| crystal | system | theory | remark | site-minimum formation energy, charge 0 [eV] |
|---|---|---|---|---|
| an O vacancy in amorphous InGaZnO4 | 168-atom sample no. 8, Fermi level at the conduction band minimum, against ½O2 | HSE06 | a learned potential made the glass; not checked against measurements | 2.33 |